DFT results

* hydroxyl-terminated monoclinic-phase HfO<sub>2</sub>(001) carrying 7.6 bridging OH groups per nm², after 5.7 OH groups per nm² were each replaced by one Cl, lateral cell area of 1.05 nm²: r²SCAN+rVV10 (remark: from a provisional projection) bond-averaged Cl-Hf ICOHP for added Cl atoms with Hf coordination number 2 -3.40 eV, average Cl–Hf ICOBI of added Cl atoms coordinated to 2 Hf 0.50